According to r2SCAN-L, a S_{Te} center (site 1 of 2) in La8GeP3Te4 in R-3m (1 of 8 replaced) has a mean density of states in a window of roughly ±0.4 eV centred on EF of 0.384 states/eV per atom. At the r²SCAN level, the (101) surface of Rb2VF2Br4 in I4/mmm (11.6 Å film) shows a magnetization M of 0.11 μB per atom.